Formula & Space group & System & Theory & Result \\
\hline
LiNiSnO4 & Imma & neutral O vacancy & r2SCANh & change in net spin moment caused by a single vacancy 2 μB \\
Cs12Pb11GaBr24Cl12 & Cm, #8 & - & HSEsol & volume per atom 35.8 A^3/atom \\
SrAg2SiSe4 & I222, #23 & - & HSE06 hybrid DFT & net spin moment 0.00 μB per atom \\
(111)-oriented Zn2TiON2 surface & Cmc2_1, #36 & - & r2SCAN+rVV10 & surface energy γ 1.69 J m-2 \\